Calculated properties

[PBEsol on HSE06 geometries] AlN, Va_N–Hf_Al complex, charge -1, spin 1/2, about C1 symmetry, nucleus: Al with 3 N at 1.92 to 1.95 Å, 2.76 Å from the atom with the most spin (remark: the isotropic part lacks core polarization): isotropic hyperfine parameter a for ²⁷Al = -28.1 MHz, ²⁷Al dipolar hyperfine coupling b (A∥ = a_iso + 2b) = 2.44 MHz
[harmonic transition-state theory on rev-vdW-DF2] the reaction Hf(CH2)* → Hf* + CH2* on Si-terminated HfSi(210) (axes b < c < a) (remark: this method missed its lab check on barriers): decadic logarithm of the forward rate coefficient in s⁻¹ at 200 °C = 2.5, decadic logarithm of the forward rate coefficient in s⁻¹ at 300 °C = 4.2, decadic logarithm of the forward rate coefficient in s⁻¹ at 400 °C = 5.3, base-10 logarithm of the per-site reverse rate constant in s⁻¹ at 300 °C and unit coverages = 8.1
[rev-vdW-DF2] pristine Al(111) slab, band of the Mo-O stretch of O bonded to Al and Mo (one mode per cell) at the reacting site after the step MoO2Cl2 → MoOCl2* + O*, 1.1 nm² cell (remark: the product may have lower forms): average length of the stretching bonds = 1.842 angstrom
[transition-state theory on r2SCAN+rVV10] Al3O3N (amorphous), reaction Al-N + H2 → Al-H + H-N of one molecule with one Al-N bond, at one 1.92 Å bond picked for a low transition state, with the attacked Al bonded to 1 O and 3 N, and the leaving N to 4 Al at angles of 101°, 106° and 133° to the bond (remark: not checked against measurements; a learned potential made the glass; other bonds change too; may be several orders of magnitude too high; the search is unsure in glasses with a metal; no tunnelling or back reaction): common logarithm of the rate constant in s⁻¹ at T = 25 °C, given a molecule neighboring the bond = -0.6, log₁₀ k_eff (effective rate per bond in s⁻¹, equilibrium with 1 bar gas, 25 °C) = -19.8
[r2SCAN + one-dimensional multiphonon theory with HSE06 coupling] GaN, Mg_Ga–Cd_Ga complex, net spin 2 μB at charge 0 and 1 μB at charge -1 (remark: from an extrapolated curve; near or past the s-wave limit, so it only shows fast capture; such values missed their lab check badly, and real capture can be far faster): direct NMP hole capture cross section, 300 K, charge state -1 = 2.5e-13 cm²
[transition-state theory on r2SCAN+rVV10 with PBEsol's prefactor] single adatom of Mg at a step of type A (square microfacet) on Ti(0001) (remark: this method missed its lab check on barriers): rate constant k(25 °C) per path for hops along the step's lower edge = 3.6e+09 s⁻¹, rate constant k(100 °C) per path for hops along the step's lower edge = 1.4e+10 s⁻¹, rate constant k(250 °C) per path for hops along the step's lower edge = 6.6e+10 s⁻¹
[r2SCAN+rVV10] tetragonal (P42/nmc) ZrO2 with Sn on 6.25% of the cation sites, clamped to the polar phase's (001) plane at 0% biaxial strain, in its own lowest orientation, one quasi-random Zr30Sn2O64 cell (remark: not checked against measurements): mean electronic dielectric constant = 5.03
[DFT-PBEsol] a single Co adatom on Mo(110) with Pd in a quarter of its top layer (remark: not checked against measurements; functionals disagree on its spin; the added element's arrangement is assumed): lowest-barrier direction's hop activation energy = 0.896 eV, energy barrier for the exchange mechanism with a surface atom = 0.776 eV
[LAK] interstitial O in a stack of amorphous HfO2 and amorphous SiO2 between TiN(001) electrodes with 1.7 more O per nm², 4.2 Å from the electrode's outer plane at interface 1 (with the amorphous HfO2), in the amorphous HfO2, 8.6×10¹³ per cm² (remark: one site in one model; the defect moves or rebonds away from this site; includes a wider rearrangement of the stack; another form of the defect shifts it differently; only its sign was checked against measurements): Δφbn (positive if EWF rises) = 0.19 eV
[r2SCAN on HSE06 geometries] monoclinic HfO2 [No. 14], Br_O, charge +2, spin 1/2, on the O site with 3 Hf at a mean 2.08 Å, about C1 symmetry, nucleus: Hf with 7 O at 2.04 to 2.30 Å, 2.12 Å from the atom with the most spin (remark: this charge is never the stable one): local spin population from Voronoi analysis = -0.008 electrons
[TASK] N on O's site near the interface of SiO2 on Si(001), 0.3 Å into the Si from interface 2, at a site bonded to 2 Si (remark: one site in one model; one charge is only metastable; includes a wider rearrangement of the stack; its depth differs with its charge; the same calculation in HSE06 missed its lab check): +1/0 trap level above the silicon valence band edge = -0.65 eV
[DFT-r2SCAN] amorphous In-Zn oxide (In:Zn = 1:2), O atom (bonded to 2 In and 2 Zn; 3.94 Å from the defect) (the lower in coupling of 2 such) at an O vacancy holding two H (charge +2; as one H on metal and a hydroxyl; the missing O was bonded to 2 In and 2 Zn; nearest metals In at 2.1 Å, Zn at 2.1 Å, Zn at 2.4 Å, In at 2.8 Å and Zn at 3.0 Å) (remark: such values missed their lab check; a learned potential made the glass): ¹⁷O quadrupole coupling constant (C_Q) = -2.33 MHz, asymmetry parameter of the nuclear quadrupole interaction = 0.72
[r2SCAN + T-matrix and Boltzmann transport] InN, Hf_In, charge +1, no free-carrier scattering, 1e20 defects/cm³ (remark: this method missed its lab check on dopants that give free carriers): average inverse relaxation time for phonon-defect scattering at 0.5 THz (mass term only) = 0.0064 ns⁻¹, average inverse relaxation time for phonon-defect scattering at 1 THz (mass term only) = 0.12 ns⁻¹, average inverse relaxation time for phonon-defect scattering at 1.5 THz (mass term only) = 0.79 ns⁻¹, average inverse relaxation time for phonon-defect scattering at 2 THz (mass term only) = 4.4 ns⁻¹, average inverse relaxation time for phonon-defect scattering at 3 THz (mass term only) = 17 ns⁻¹, average inverse relaxation time for phonon-defect scattering at 4 THz (mass term only) = 13 ns⁻¹
[LAK ΔSCF on r2SCAN geometries] amorphous mixed oxide of indium, gallium and zinc in the atomic proportions 2:3:1, In atom (with a share of the trapped electrons; neighbours O at 2.11, 2.12 and 2.12 Å; nearest metal In at 2.70 Å; 3.25 Å from the defect) at interstitial H (charge -1; as a hydroxyl; nearest metals Ga at 2.4 Å, Ga at 2.5 Å, In at 2.6 Å, Ga at 2.8 Å and In at 3.2 Å) (remark: not checked against measurements; a learned potential made the glass; the structure isn't a minimum in HSE06; metals trap two of the electrons, and in HSE06 such forms are almost never as stable as charge +1; without the cell's charged background, about 0.2 eV higher per unit of positive charge): ΔBE(In 3d) relative to the In mean in the defect-free film = -0.32 eV
[r2SCAN+rVV10] a Si dangling bond (backed by three Si) near the interface of SiO2 on Si0.75Ge0.25(001) strained to Si, 0.8 Å into the Si0.75Ge0.25 from interface 2, total charge 0, reaction: Si-H + NH3 → Si-NH2 + H2 (remark: one path at one site in one model; not checked against measurements): energy of the initial state with respect to a lone neutral passivated site and a free NH3 molecule = 0.31 eV, energy of the activated complex (ref. charge-neutral passivated site alone and free NH3) = 1.34 eV, FS energy vs. lone neutral passivated center and NH3(g) = 0.38 eV
[r2SCAN+rVV10//rev-vdW-DF2] SiH2I adsorbed on Si-terminated NbSi2(10-12) precovered with 9.1 Cl per nm², 1.53 nm² cell (remark: the same calculation in rev-vdW-DF2 missed its lab check on clean surfaces; the surface itself rearranges; the layer rearranges into a higher form than its reference, and a lower one may exist; a bond is so stretched that an adsorbate may be little more than its pieces; the layer has a lower arrangement that the search missed; the search may have missed a lower arrangement of the layer; may include a further rebuilding of the surface; the clean surface was searched harder than the layer): change in adsorption energy relative to the clean surface (positive = weaker binding) = 1.19 eV
[r2SCAN on r2SCAN+rVV10 geometries] pristine tungsten (110) substrate, surface W atom (bonded to 10 W, and to 2 C and W of the adsorbate; level with the adsorbate-free surface's top heavy atom) beside the adsorbed product of the step W(CO)5* → W(CO)4* + CO* (earlier: W(CO)6 dissociates at its bond to CO), coverage 0.88 per nm² (remark: the product may have lower forms): atoms-in-molecules (AIM) charge on W in the ground state = 0.49 e, Bader charge on W in the core-hole state, including the charge of the hole = -0.11 e
[DFT-r2SCAN] CoSi [P213], interstitial Cl, under 1 bar of Cl2, if no compound forms (remark: not checked against measurements; the small cell strains the interstitial, raising its energy): log10 of the equilibrium concentration of dissolved Cl in atoms per host atom at 100 °C = -125.6, log10 of the equilibrium concentration of dissolved Cl in atoms per host atom at 400 °C = -71.9, log10 of the equilibrium concentration of dissolved Cl in atoms per host atom at 800 °C = -46.9
[optB88-vdW//rev-vdW-DF2] Cl atom transfer from adsorbed SiCl2I to the Si-terminated Mo5Si3(110) surface, leaving SiClI* (remark: not checked against measurements): reaction energy with each species adsorbed separately = -0.91 eV
[DFT-r2SCAN] V2AlC [No. 194], vacancy-mediated migration of Mn, on Al's site, paired with a vacancy of Al (remark: not checked against measurements; activation energies built on it missed their lab check): Em in the (001) plane = 0.97 eV, highest saddle-point energy for solute jumps, relative to the most stable solute–vacancy pair = 0.97 eV
[PBEsol on rescaled r2SCAN geometries] TaN [P-6m2], free-standing 1.3 nm thick (0001) film, 9 atomic layers, both faces Ta-terminated, with 6.7 Cl atoms/nm² adsorbed in an ordered layer on the top face (remark: this method missed its lab check on elements' work functions): mean work function φ (upper and lower surfaces) = 4.62 eV
[CCSD(T)//ωB97X-D3(BJ)] gas-phase dissociative electron attachment e⁻ + SbCl2(OSiMe3) → SbCl2⁻ + OSiMe3 (remark: not checked against measurements; a ground state's spin is unsure): 0 K thermochemical threshold energy = 2.12 eV
[transition-state theory on r2SCAN on r2SCAN+rVV10 geometries] GeSe2 (amorphous), one triplet O2 molecule (remark: not checked against measurements; a learned potential made the glass; the search can miss sites where the gas takes an electron or reacts; uncertain by an order of magnitude or more; a real film may be far more permeable; in some cells the top is approximate, as no saddle converged): log10 of the permeability coefficient in mol/(m·s·Pa) at infinite dilution and 25 °C, median over 5 simulation cells = -25.5, log10 of the permeability coefficient in mol/(m·s·Pa) at infinite dilution and 200 °C, median over 5 simulation cells = -21.4, log10 of the permeability coefficient in mol/(m·s·Pa) at infinite dilution and 400 °C, median over 5 simulation cells = -19.3
[ωB97M-V//ωB97X-D3(BJ)] gas-phase ligand exchange ScCp3 + AlCl3 → ScCp2Cl + AlCpCl2 (remark: not checked against measurements): ΔH_rxn at 298 K = -44.9 kJ mol⁻¹, Gibbs free energy of reaction at 100 °C and 1 bar = -63.9 kJ mol⁻¹, Gibbs free energy of reaction at 200 °C and 1 bar = -68.5 kJ mol⁻¹, Gibbs free energy of reaction at 300 °C and 1 bar = -72.9 kJ mol⁻¹, Gibbs free energy of reaction at 400 °C and 1 bar = -77.2 kJ mol⁻¹
[LAK on r2SCAN geometries] amorphous mixed oxide of indium, gallium and zinc in the atomic proportions 10:1:1, O atom (of a hydroxyl; neighbours Ga at 1.94 Å (which has 5 O), In at 2.31 Å (4 O), In at 2.52 Å (6 O); H at 0.992 Å; 0.99 Å from the defect) at interstitial H (charge -1; as a hydroxyl; nearest metals Ga at 2.5 Å, In at 2.7 Å, In at 2.9 Å, In at 2.9 Å and In at 2.9 Å) (remark: such values missed their lab check; a learned potential made the glass; metals trap two of the electrons, and in HSE06 such forms are almost never as stable as charge +1): ¹⁷O quadrupole coupling constant (C_Q) = -5.13 MHz, asymmetry parameter of the nuclear quadrupole interaction = 0.63
[LAK on r2SCAN+rVV10 geometries] 2H-MoSe2 (P63/mmc) substitutionally doped with nitrogen to 3.2×10²⁰ cm⁻³ (1% of the selenium sites), bulk layered crystal, periodic array of neutral dopants, at the undoped r2SCAN+rVV10 lattice, no spin-orbit coupling (remark: not checked against measurements; its carriers are neither clearly free nor bound): K→H conduction valley energy at fraction 0.25 relative to the conduction band edge (undoped host) = 0.172 eV, doping-induced change in the energy of the conduction valley at 0.25 of the way along K→H relative to the CBM = -0.050 eV, E_VBM − Ev(K) in the undoped host = 0.313 eV
[PBEsol on HSE06 geometries] theta-Al2O3, Va_O–Va_O complex, charge +1, spin 1/2, on the O site with 3 Al at a mean 1.83 Å and the O site with 3 Al at a mean 1.79 Å, about C1 symmetry, nucleus: Al with 2 O at 1.78 to 1.81 Å, with the most spin (remark: this charge is never the stable one; the isotropic part lacks core polarization): isotropic hyperfine parameter a for ²⁷Al = 30.4 MHz, ²⁷Al dipolar hyperfine coupling b (A∥ = a_iso + 2b) = 25.6 MHz
[DFT-r2SCAN] hcp-Ru STGB (11-24)[1-100] with Mn solute, most stable site, one solute atom per 0.65 nm²: distance between the manganese solute and its closest ruthenium neighbor = 2.73 angstrom, QTAIM charge of the Mn solute = 0.74 e, Hirshfeld magnetic moment of the manganese solute = 3.70 μ_B, atomic volume of the Mn solute (Voronoi) = 15.8 Å³
[optB88-vdW//rev-vdW-DF2] SiHF2* → SiF2* + H* on Pt(111) (remark: not checked against measurements): reaction energy with each species adsorbed separately = -0.90 eV
[r2SCAN ΔSCF] a-Ga-Zn-O (cation ratio Ga:Zn = 1:2), metal with a share of the trapped electrons at an O vacancy holding one H (charge -1; with two electrons trapped on metals) (remark: not checked against measurements; a learned potential made the glass; without the cell's charged background, about 0.2 eV higher per unit of positive charge; some sites may ionize in a larger cell; some sites include a lasting rearrangement of the glass; most sites are probably less stable than at charge +1): average Ga 2p chemical shift at 18 gallium sites from the mean gallium binding energy in the defect-free film = -0.55 eV, ΔEB(Ga 2p) relative to the Ga average in the defect-free film (minimum of 18 Ga sites) = -1.09 eV, shift in Ga 2p core-electron binding energy (ΔCEBE) from the Ga average of the film without defects, maximum of 18 gallium sites = 0.10 eV, average Zn 2p chemical shift at 25 zinc sites from the mean zinc binding energy in the defect-free film = -0.09 eV, ΔEB(Zn 2p) relative to the Zn average in the defect-free film (minimum of 25 Zn sites) = -0.61 eV, shift in Zn 2p core-electron binding energy (ΔCEBE) from the Zn average of the film without defects, maximum of 25 zinc sites = 0.53 eV
[r2SCAN+rVV10] hydroxylated α-cristobalite SiO2(101) (single silanols, 4.9 OH/nm²), band of the C-H stretch of CH bonded to two C and Zr (5 modes per cell) at the reacting site after the step O-SiMe3* + ZrCp(NMe2)3 → O-Zr(C5H5)(NMe2)2* + SiMe3(NMe2) (earlier: SiMe3(NMe2) binds at O-H and loses NMe2 as HNMe2), 1.6 nm² cell (remark: such values missed their lab check in r2SCAN+rVV10; the product may have lower forms): harmonic vibrational frequency of the band's lowest mode = 3200 cm^-1, max. harmonic freq. in the band = 3231 cm^-1
[r2SCAN+rVV10] a shorted capacitor of polar (Pca21) Hf0.5Zr0.5O2 (001) between O-ended RuO2(100) electrodes, 8 cation planes thick, ordered alloy, rutile RuO2 strained to fit the film, abrupt single-domain model, polarization counted from cubic fluorite, with 1/2 O added and 1/2 H added for each outermost cation at its top interface, polarized toward the top interface (remark: not checked against measurements): polarisation perpendicular to the film for its central atomic structure at E = 0, relative to Fm-3m fluorite = 57.5 μC cm⁻², strain normal to the interface at the film's mid-thickness, taking bulk with the same in-plane lattice as zero = -0.6 %, mean out-of-plane polar shift between the cation and anion sublattices in the bulk = 0.29 angstrom